First-principles data

Within r2SCAN+rVV10, Ca₃PI₃ (space group I4₁32, cubic) (at a temperature of 300 K) is found to have a median free path (heat carriers) of 39 nm, a median speed (heat carriers) of 1.8 km/s and a median lifetime (heat carriers) of 27 ps.
GaPtZr₄ (space group P4/mcc, tetragonal) was studied in r²SCAN, where its energy of formation equals -0.66 eV/atom.